| crystal | space group | system | method | remark | result |
|---|---|---|---|---|---|
| tetragonal InAl₂P₃ | I4̄m2, No. 119 | under 4 GPa pressure | r2SCAN | - | relative change in volume ΔV/V0 -4.289 % |
| monoclinic CdZn₂HgSeTe₃ | Cm, No. 8 | (001) plane strained biaxially by -1% | PBEsol | - | lowest optical phonon frequency at Γ (imaginary shown as negative) 23.80 cm^-1 |
| AlP | P42/mnm | +1.5% biaxial strain in the (100) plane | BEEF-vdW | - | volume per atom 22.1 Å³/atom |
| rhombohedral MgZn₃S₂Se₂ | R3m, No. 160 | -1% [0001] uniaxial strain | PBEsol | - | total (electronic + ionic) dielectric constant 9.0 |
| trigonal CdZn₃Se₃Te | P3m1, No. 156 | - | WC | - | formation energy -0.45 eV per atom |
| tetragonal ordered AlP₀.₂₅As₀.₇₅ | P4̄m2, No. 115 | - | r2SCAN | - | hole effective mass (harmonic mean over directions) 0.290 mₑ; GH 46.86 GPa; Hill Young's modulus EH 117.6 GPa; single-crystal elastic constant C11 151.7 GPa; single-crystal elastic constant C12 29.92 GPa |
| rhombohedral Ga₃Al₂P₂Sb₃ | R3m, No. 160 | (0001) plane strained biaxially by +1% | HISS | - | lowest optical phonon frequency at Γ (imaginary shown as negative) 41.26 cm^-1 |
| monoclinic Zn₃PCl₃ | Pm, No. 6 | - | WC | - | volume per atom 23.9 Å³/atom |
| Li5H4F | R-3m | - | HSE06+BSE | - | binding energy E_bind of the lowest momentum-direct exciton 0.449 eV; lowest dipole-allowed exciton energy 4.267 eV; refractive index n at 589 nm with electron-hole interaction 2.108 |
| hexagonal CdSnSSe | P6̄m2, No. 187 | - | PET-MAD-S 1.6 (machine-learned potential) | without LO-TO splitting | ω_max(Γ) 234 cm^-1 |
| Ba2NiZnAs2 | P-6m2 | - | PET-OMat-S (machine-learned potential) | - | single-crystal elastic constant C44 25.35 GPa; ν_VRH 0.239; longitudinal wave speed cL in a polycrystal 3.701 km s⁻¹; isotropic aggregate VS 2.168 km s⁻¹; elastic Debye temperature θD 240.9 K |
| HfSSe | P3m1 | - | PET-OMat-S+D3(BJ) (machine-learned potential) | - | volume per atom 22.9 Å³/atom |